{"compound": "rhombohedral Ca2Pd3Au", "space_group": "R-3m", "system": "neutral Ca vacancy (VCa), 24-atom simulation cell", "method": "LAK", "electronic DOS in a window of about ±0.4 eV centered on the Fermi energy [states/eV per atom]": 0.397}
{"compound": "tetragonal Y2Pt2Pd4B", "space_group": "I4/mmm", "system": "neutral H interstitial (H_{i}), 36-atom simulation cell", "method": "rMS-RPBEl", "electronic DOS in a window of about ±0.4 eV centered on the Fermi energy [states/eV per atom]": 0.373}
{"compound": "tetragonal Pt2AgSe4", "space_group": "I4_1/amd", "system": "Sb at the Pt position (SbPt), sublattice concentration 1/8", "method": "DFT (r2SCAN)", "electronic DOS in a window of about ±0.4 eV centered on the Fermi energy [states/eV per atom]": 0.461}
{"compound": "orthorhombic Pb2Si2GeC3", "space_group": "Amm2", "method": "vdW-DF2", "electronic DOS in a window of about ±0.4 eV centered on the Fermi energy [states/eV per atom]": 0.393}
{"compound": "monoclinic Sc5Ir6Sn", "space_group": "C2/m", "system": "Ti at the Sc position (TiSc) (site 2 of 3), sublattice concentration 1/10", "method": "BEEF-vdW", "electronic DOS in a window of about ±0.4 eV centered on the Fermi energy [states/eV per atom]": 0.363}
{"compound": "orthorhombic VRh2Pt", "space_group": "Ama2", "system": "neutral Rh vacancy (Vac_{Rh}) (next to 2 Pt, 6 Rh and 4 V), 32-atom simulation cell", "method": "DFT (PBEsol)", "electronic DOS in a window of about ±0.4 eV centered on the Fermi energy [states/eV per atom]": 0.818}
{"compound": "trigonal GeSi3C3Sn", "space_group": "P3m1", "system": "neutral Si antisite on the Ge site (SiGe) (site 1 of 2), 48-atom simulation cell", "method": "GFN1-xTB (tight binding)", "electronic DOS in a window of about ±0.4 eV centered on the Fermi energy [states/eV per atom]": 0.121}
{"compound": "hexagonal Mn3Cu4Ge2", "space_group": "P-62m", "system": "Si at the Ge position (SiGe), sublattice concentration 1/6", "method": "HISS", "electronic DOS in a window of about ±0.4 eV centered on the Fermi energy [states/eV per atom]": 0.242, "degree of spin polarisation around EF [%]": -20.63, "M_tot per cell [μB]": 34.36, "maximum local spin moment [μB]": 4.076}